Simulation summary

r2SCAN run on Sc4Pd2AuZn intermetallic (space group R-3m) finished: formation energy per atom = -0.76 eV per atom
r2SCAN run on potassium palladium fluoride (KPd2F5) (space group Pnma) finished: principal EFG component Vzz at the K site = -1.51 ×10²¹ V/m², η of the EFG at K = 0.10, K NQCC (absolute value) = 2.20 MHz, position of the highest-frequency peak in the potassium NQR spectrum = 1.10 MHz
r2SCAN+rVV10 run on barium iridium silver nitride (Ba2IrAgN) (space group P4/mmm) finished: formation energy per atom = -0.57 eV per atom
r2SCAN run on SrMg3Al intermetallic (space group P2_1/m) finished: elastic stiffness constant C44 = 36.1 GPa, elastic stiffness constant C55 = 15.9 GPa, elastic stiffness constant C66 = 26.7 GPa, elastic stiffness constant C15 = 3.4 GPa, elastic stiffness constant C25 = -1.7 GPa, elastic stiffness constant C35 = -3.4 GPa
r2SCAN run on FeCu3 intermetallic (space group P-6m2) finished: hyperbolic spectral bandwidth Δ(ħω) = 0.00 eV, mean interband ε″ (800–2500 nm) = 28
r2SCAN shifted to the HSE06 gap run on RbK3Cd2Sn2 intermetallic (space group Pm) finished: principal refractive index at 589 nm (axis inclined 37° to c) = 2.53, refractive index along the b axis at 589 nm = 4.40, refractive index at 589 nm in a direction 51° from the a axis = 5.10
r2SCAN+rVV10 run on C20H14O2 (space group P-1) finished: H–O nearest-neighbor distance = 0.99 angstrom, C–H nearest-neighbor distance = 1.08 angstrom, dNN(C–C) = 1.36 angstrom
r2SCAN+rVV10 run on SbSe2 (space group Cm) finished: mean net atomic charge of Sb from Bader analysis = 0.99 e, mean net atomic charge of Se from Bader analysis = -0.49 e
r2SCAN+U run on RaMn2Cm2O7 (space group I4/mmm) finished: Ra 6d partial density of states at the Fermi level per eV per Ra atom = 0.003, Mn 3d partial density of states at the Fermi level per eV per Mn atom = 0.22, Cm-6d N(EF) in states per eV per Cm atom = 0.006, Cm-5f N(EF) in states per eV per Cm atom = 0.006, O 2p partial density of states at the Fermi level per eV per O atom = 0.058
r2SCAN+rVV10 run on C18H10N2SSe (space group Pmn2_1) finished: electron occupation of the 2p subshell per carbon atom = 2.8, DOS-weighted average of E − E_VBM over occupied C 2p states = -5.30 eV, electron occupation of the 1s subshell per hydrogen atom = 0.7, DOS-weighted average of E − E_VBM over occupied H 1s states = -6.21 eV, electron occupation of the 2p subshell per nitrogen atom = 3.5, DOS-weighted average of E − E_VBM over occupied N 2p states = -3.87 eV
r2SCAN run on Pr2Zn17 intermetallic (space group P6_3/mmc) finished: formation energy per atom = -0.30 eV per atom
r2SCAN run on lanthanum rhodium phosphide (La3Rh7P4) (space group C2/m) finished: electron occupation of the 5d subshell per lanthanum atom = 2.2, DOS-weighted average of E − EF over occupied La 5d states = -3.11 eV, electron occupation of the 4f subshell per lanthanum atom = 0.2, DOS-weighted average of E − EF over occupied La 4f states = -2.17 eV, electron occupation of the 4d subshell per rhodium atom = 8.3, DOS-weighted average of E − EF over occupied Rh 4d states = -2.69 eV